Compound & System & Method & Remark & Core-level C 1s binding-energy shift (relative to C bonded to 3 H and Al in gaseous AlMe) [eV] & Initial-state part of the C 1s shift (relative to C bonded to 3 H and Al in gaseous AlMe) [eV] & Final-state (screening) part of the C 1s shift (relative to C bonded to 3 H and Al in gaseous AlMe) [eV] \\
\hline
hydroxylated α-cristobalite SiO$_{2}$(101) (single silanols, 4.9 OH/nm²) & C atom (bonded to 3 H and Al) of intact adsorbed AlMe, 0.61 nm⁻² coverage & r²SCAN ΔSCF on r²SCAN+rVV10 geometries & not checked against measurements & -1.01 & -0.23 & -0.78 \\